Calculated properties

Formula, Space group, System, Theory, Remark, Vacuum work function [eV]
Ti2IrRh, Cmcm, "(001) surface, 4.3 Å film", PBEsol, -, 4.38
Ga4NPAs2(100), I-42m, 8.0 Å film, HISS, "doubtful: the run may have ended in a false, metastable or unconverged electronic or spin state", 4.84
Co3CuAl4(110), P4/mmm, 4.0 Å film, LDA, -, 4.86
Mn2NiAl3, P4/mmm, "(110) surface, 7.8 Å film", HISS, -, 4.50
LaY4P5(010), Immm, 11.4 Å film, optB88-vdW, doubtful, 3.66
MnRh6Al5(010), Cmmm, 18.9 Å film, PBEsol, -, 4.96
Pd2AgSb, Fm-3m, "(110) surface, 6.8 Å film", PBEsol, -, 4.81
YCoAl2, Cmcm, "(001) surface, 3.5 Å film", PBEsol, -, 3.69
Mg3La, -, "(0001)-cut slab, about 8 Å thick", SCAN+rVV10, -, 3.31
HfZrS2Te2, P2/m, "ultrathin sheet, 1 layer", LDA, -, 5.32
MgSnP, -, "(10-11)-cut slab, about 8 Å thick (on the ordered crystal's own axes)", PBEsol, -, 4.18
Ti3FeN, Cmcm, "(110) surface, 8.6 Å film", r²SCAN+rVV10, -, 3.16
Ag2CrO2, P-3m1, "(10-10) surface, 5.0 Å film", PBEsol, -, 4.56
TaPt2, -, "(001)-cut slab, about 10 Å thick, with Ni for the outermost Pt", PBEsol, -, 4.62
Ta8Co, I4/mmm, "(110) surface, 13.5 Å film", HISS, -, 5.08
VW2GeSi5(010), Fmm2, 20.4 Å film, SG4, -, 4.30
Ni7Al, I4/mmm, "(100) surface, 5.2 Å film", PBEsol, -, 4.96
BaMg2Ge2, I4/mmm, "(100) surface, 9.2 Å film", r2SCAN, -, 3.04
Ag2CuIn4(001), C2/m, 10.8 Å film, r²SCAN+rVV10+SOC, -, 4.08
PdZrAs2, -, "(100)-cut slab, about 8 Å thick (on the ordered crystal's own axes), with Pt for the outermost Pd", PBEsol, -, 4.64
VSb3Se8, R-3m, "ultrathin sheet, 1 layer", rVV10, -, 5.69
RhPd3(100), I4/mmm, 7.7 Å film, r2SCAN, doubtful, 5.04
B2 AgCd(110), -, 14.1 Å film, LDA, "doubtful: the cells may differ in a second way, such as a distortion that only some of them made, so their differences needn't come from the stated change", 4.69
SrRu2Ge2(101), I4/mmm, 7.9 Å film, OFR2, -, 4.41